Calculated properties

[B3PW91] tetragonal Al2S2Se (space group I41md, tetragonal), neutral selenium antisite on the sulfur site, simulation box of 40 atoms: calculated largest energy gap near the Fermi level = 4.258 eV, calculated HOMO-LUMO gap = 4.258 eV